| Crystal | Symmetry | System | Functional | Remark | Result | experimental value |
|---|---|---|---|---|---|---|
| MnPbY | No. 194 | at the lattice parameters of ScMnPb | HISS | - | magnetic moment per atom 1.54 μ_B/atom | - |
| WZrSi2 | P21/m | on the lattice of WTiSi2 | HSE12s | - | calculated band gap 0.00 eV | - |
| Hf3Sn | P63/mmc | - | SevenNet-l3i5 (machine-learned potential) | without LO-TO splitting | highest optical phonon frequency at Γ 148 1/cm | - |
| Al3As3In2P2 | No. 160 | pressurized to 3 GPa | r2SCAN | without LO-TO splitting | highest optical phonon frequency at Γ 470 1/cm | - |
| Cs3La2S6Sc | No. 8 | - | r2SCAN | - | low-frequency dielectric constant 13.7 | - |
| ordered AlSe0.5S0.5 | No. 10 | - | PET-OMat-S+D3(BJ) (machine-learned potential) | - | cell volume per atom 23.0 Å³ per atom | - |
| AgPt2Ta | No. 25 | - | PET-OMAD-S (machine-learned potential) | - | compression modulus 222 GPa | - |
| BiLiRb2 | No. 63 | +1% equibiaxial strain in (001) | HSE06 | - | calculated minimum direct band gap 0.949 eV; strain-induced change in total energy 0.587 meV/atom; average in-plane stress (tensile positive) 0.222 GPa | - |
| AuCuSc2 | No. 225 | - | AM05 | - | near-Fermi-level density of states (DOS, window half-width ≈ 0.2 eV) 0.724 states/eV per atom; average Fermi velocity 4.006 10⁵ m/s | - |
| SiSrZn3 | No. 107 | - | PET-MAD-S 1.6 (machine-learned potential) | without LO-TO splitting | highest optical phonon frequency at Γ 278 1/cm | - |
| Cs2ZrI6 | Fm-3m | - | mBJ | - | calculated band gap 2.35 eV | - |
| In2Lu3YZn2 | No. 107 | - | r2SCAN | - | near-Fermi-level density of states (DOS, window half-width ≈ 0.4 eV) 0.546 states/eV per atom; frequency of the highest optical mode at Γ in the computed cell 174.8 1/cm; enthalpy of mixing ΔH_mix from the P4/mmm end members Y2ZnIn and Lu2ZnIn 1.303 meV/atom | - |
| AlB4Fe4Ga | No. 12 | - | r2SCAN | - | near-Fermi-level density of states (DOS, window half-width ≈ 0.4 eV) 0.219 states/eV per atom; spin polarisation of the electronic states near the Fermi level 12.23 %; frequency of the highest optical mode at Γ in the computed cell 915.0 1/cm; largest atomic spin magnetic moment 1.600 Bohr magnetons; enthalpy of mixing ΔH_mix from the Cmmm end members Fe2AlB2 and Fe2GaB2 -1.731 meV/atom | - |
| AgInSe2 | No. 115 | at the lattice parameters of AgGaSe2 | HISS | - | calculated minimum direct band gap 1.404 eV | unstrained AgInSe2 (chalcopyrite, I-42d): band gap = 1.2 eV (298 K) |
| Y2Au2In | Cmmm | - | PBEsol | - | enthalpy of formation -0.80 eV/atom | - |
| HfNiSc | No. 129 | - | PET-OMat-S (machine-learned potential) | - | elastic stiffness coefficient c44 26.60 GPa; ν (Hill average) 0.336; longitudinal wave velocity of the polycrystalline aggregate 4.205 km s⁻¹; isotropic aggregate V_S 2.088 km s⁻¹; θ_D from elastic constants 257.4 K | - |
| InGa3P2As2 | R3m | +3.38% shear strain between [0001] and [1-100] | DD-r2SCANH | - | calculated minimum direct band gap 1.041 eV | - |
| Mg2SeTe4Zn3 | No. 160 | - | PET-OMAD-S+D3(BJ) (machine-learned potential) | - | wavenumber of the lowest-lying optical phonon at the Brillouin zone centre (negative if imaginary) 23.70 1/cm; lattice thermal conductivity (κ_xx + κ_yy + κ_zz)/3 at 300 K 6.784 W/mK; phonon thermal conductivity perpendicular to the c-axis at 300 K 7.754 W/mK; isotropic average of the lattice thermal conductivity tensor at 300 K in the absence of isotopic disorder 7.009 W/mK | - |
| Cu3Ni4 | No. 146 | - | PBEsol | - | near-Fermi-level density of states (DOS, window half-width ≈ 0.2 eV) 1.127 states/eV per atom; spin polarisation of the electronic states near the Fermi level -51.06 %; polycrystalline shear modulus in the Voigt-Reuss-Hill approximation 82.95 GPa; isotropic Young's modulus in the Voigt–Reuss–Hill (VRH) scheme 219.1 GPa; elastic stiffness coefficient c11 343.0 GPa; elastic stiffness coefficient c12 147.1 GPa | - |
| Cd3Hg2S8Zn3 | No. 156 | -2% equibiaxial strain in (0001) | HSE06 | without LO-TO splitting | highest optical phonon frequency at Γ 342 1/cm | - |
| CaPPd2Si | No. 107 | at the lattice parameters of CaPd2PAs | HSE06 | - | near-Fermi-level density of states (DOS, window half-width ≈ 0.2 eV) 0.330 states/eV per atom | - |
| WMoRuNi | Pmm2 | - | PBEsol+DMFT | - | calculated band gap 0.00 eV | - |
| FRuS | No. 156 | - | r2SCAN-L | doubtful: it includes the strain energy of another functional's geometry | enthalpy of formation -0.96 eV/atom | - |
| AsNi6Si | No. 123 | - | vdW-DF-C09 | - | calculated band gap 0.00 eV | - |